DFT (r2SCAN) run on cubic perovskite KZnF3 (remark: doubtful) finished: density = 4.035 g/cm³ [experiment: density = 4.024 g/cm³ (cubic perovskite, 295 K, X-ray density)]
DFT (r2SCAN) run on Pb2GaNbO6 (Fm-3m) finished: density = 8.902 g/cm³, mean distance to the nearest neighbour = 2.151 Å, lattice constant a = 7.948 Å, mean distance from the Ga site to its 6 nearest neighbours = 1.988 Å